{"formula": "BiMoO4", "sg": "P-1", "xc": "r2SCAN", "net magnetization [Bohr magnetons per atom]": 0.00}
{"formula": "Y₁₂Co₆Te (110)", "sg": "No. 204", "xc": "r2SCAN", "E_surf [J m-2]": 1.01}